Relaxed structures from a DFT study of Al on Mg's site next to Sc on Mg's site in MgO (Fm-3m)

They can include metastable forms, forms that only their symmetry keeps from distorting, and reference structures, such as a clean host or a free molecule. Many lattices were held, and may come from another functional. Learned potentials proposed many of the starting structures, and made any amorphous part.

A supercell with the defect (1 Al, 78 Mg, 80 O and 1 Sc atoms, charge +1, net moment 1 μB), relaxed in HSE06:
160
Lattice="4.2038 8.4076 -8.4076 8.4076 8.4076 4.2038 8.4076 -8.4076 4.2038" pbc="T T T"
Mg 4.193 6.294 -6.289
O 6.296 6.305 -6.301
Mg 6.301 8.407 -6.282
Mg 8.406 10.507 -6.305
Al 12.57 -0.001 -4.165
O 12.594 1.986 -4.19
O 8.417 2.095 -4.203
Mg 10.492 2.114 -4.197
Mg 4.205 4.204 -4.204
O 6.306 4.204 -4.204
Mg 8.406 4.208 -4.206
O 10.517 4.195 -4.207
Mg 12.607 4.224 -4.201
O 4.201 6.316 -4.21
Mg 6.305 6.303 -4.202
O 8.406 6.308 -4.211
Mg 10.51 6.307 -4.21
O 6.288 8.408 -4.215
Mg 8.407 8.408 -4.211
O 10.509 8.408 -4.216
O 8.406 10.507 -4.21
Mg 10.509 10.509 -4.21
O 10.517 12.62 -4.207
Mg 12.607 12.591 -4.202
O 12.595 14.831 -4.19
O 12.579 0 -2.206
Mg 6.332 0 -2.111
O 8.417 0 -2.109
Mg 10.488 0 -2.08
O 2.094 2.126 -2.094
Mg 4.235 2.114 -2.109
O 6.319 2.11 -2.102
Mg 8.408 2.111 -2.097
O 10.506 2.104 -2.099
Mg 12.602 2.113 -2.087
O 14.703 2.102 -2.097
O 4.205 4.204 -2.101
Mg 6.311 4.209 -2.102
O 8.41 4.211 -2.101
Mg 10.506 4.205 -2.103
O 12.609 4.195 -2.112
Mg 14.714 4.206 -2.096
O 6.306 6.31 -2.102
Mg 8.408 6.309 -2.112
O 10.51 6.298 -2.117
Mg 12.617 6.309 -2.11
O 14.717 6.301 -2.105
Mg 6.305 8.408 -2.104
O 8.403 8.408 -2.117
Mg 10.522 8.407 -2.136
O 12.628 8.408 -2.122
Mg 14.719 8.407 -2.109
O 16.827 8.408 -2.092
Mg 8.408 10.506 -2.112
O 10.51 10.517 -2.117
Mg 12.616 10.507 -2.11
O 14.717 10.514 -2.104
Mg 10.506 12.61 -2.103
O 12.61 12.621 -2.112
Mg 14.714 12.609 -2.096
O 10.542 8.408 -0.098
Mg 6.314 -2.103 0
O 8.411 -2.106 0.004
Mg 10.505 -2.107 0.004
Mg 4.241 0 -0.016
O 6.318 0 0
Mg 8.409 0 0.007
O 10.517 0 -0.002
Mg 12.604 0 0.022
Mg 2.099 2.118 0.031
O 4.19 2.083 -0.006
Mg 6.314 2.103 0
O 8.411 2.105 0.004
Mg 10.506 2.106 0.003
O 12.609 2.092 -0.006
Mg 14.713 2.105 0.002
Mg 4.203 4.204 0
O 6.307 4.205 0.002
Mg 8.408 4.206 0.001
O 10.509 4.207 0
Mg 12.612 4.203 -0.001
O 14.714 4.203 0
Mg 16.814 4.2 -0.002
Mg 6.302 6.307 -0.002
O 8.411 6.326 0.014
Mg 10.517 6.294 -0.033
O 12.613 6.3 -0.004
Mg 14.718 6.305 -0.003
O 16.826 6.313 0.001
Mg 18.9 6.294 0.007
Mg 8.421 8.408 -0.039
Mg 12.633 8.407 -0.024
O 14.729 8.407 -0.015
Mg 16.802 8.408 0.001
O 19.019 8.408 0.03
Mg 10.517 10.521 -0.033
O 12.613 10.515 -0.004
Mg 14.718 10.51 -0.003
O 10.509 12.609 0
O 1.891 0 0.088
O 4.201 -4.199 2.099
Mg 6.297 -4.199 2.099
O 8.404 -4.216 2.115
Mg 10.511 -4.195 2.101
Mg 4.204 -2.1 2.102
O 6.304 -2.102 2.098
Mg 8.407 -2.1 2.103
O 10.51 -2.104 2.103
Mg 12.612 -2.102 2.105
O 4.19 0 2.082
Mg 6.31 0 2.1
O 8.412 0 2.101
Mg 10.51 0.001 2.106
O 12.615 0 2.106
O 6.304 2.102 2.098
Mg 8.407 2.1 2.102
O 10.511 2.105 2.102
Mg 12.612 2.102 2.105
O 14.714 2.098 2.102
O 4.201 4.199 2.099
Mg 6.297 4.199 2.099
O 8.404 4.216 2.115
Mg 10.51 4.196 2.101
O 12.613 4.204 2.103
Mg 14.719 4.198 2.102
O 16.818 4.196 2.103
O 6.298 6.304 2.108
Mg 8.374 6.289 2.103
O 10.501 6.281 2.11
Mg 12.644 6.293 2.095
O 14.727 6.298 2.102
Mg 16.816 6.297 2.107
O 18.915 6.303 2.105
Sc 10.502 8.407 2.106
O 12.706 8.407 2.07
O 8.316 8.408 2.311
O 10.496 -4.216 4.207
O 8.409 -2.102 4.199
Mg 10.511 -2.1 4.204
O 12.611 -2.103 4.205
Mg 8.414 0 4.197
O 10.517 0 4.202
Mg 12.611 0 4.202
O 14.729 0 4.214
O 8.409 2.102 4.199
Mg 10.511 2.1 4.203
O 12.611 2.103 4.204
Mg 14.71 2.101 4.202
O 16.819 2.082 4.218
O 10.496 4.216 4.207
Mg 12.611 4.204 4.204
O 14.714 4.203 4.206
Mg 16.816 4.201 4.205
Mg 10.507 6.289 4.235
O 12.597 6.324 4.198
Mg 12.609 -2.108 6.303
Mg 14.687 0 6.303
Mg 12.608 2.108 6.303
O 14.705 2.103 6.312
Mg 16.782 2.118 6.309
